SevenNet-0 (machine-learned potential) gives Hg3ZnS2Te2 (P3m1) a second-order elastic constant C44 of 8.46 GPa, a VRH Poisson's ratio of 0.389, a longitudinal wave velocity of the polycrystalline aggregate of 2.785 km/s, a transverse acoustic velocity v_T in polycrystalline form of 1.188 km/s and a Debye temperature from elastic constants of 128.5 K.
r2SCAN+D3(BJ) predicts that 1T-TiS2 (P-3m1) has a second-order elastic constant C44 of 15.54 GPa and a VRH Poisson's ratio of 0.207.
MACE-MPA-0 (machine-learned potential) predicts that Ca4PSe2Cl (I4/mmm) has a second-order elastic constant C44 of 23.06 GPa, a VRH Poisson's ratio of 0.233, a longitudinal wave velocity of the polycrystalline aggregate of 5.161 km/s, a transverse acoustic velocity v_T in polycrystalline form of 3.044 km/s and a Debye temperature from elastic constants of 338.5 K.
PET-OMat-S (machine-learned potential) gives TiNiAgAl (F-43m) a second-order elastic constant C44 of 67.90 GPa and a VRH Poisson's ratio of 0.389.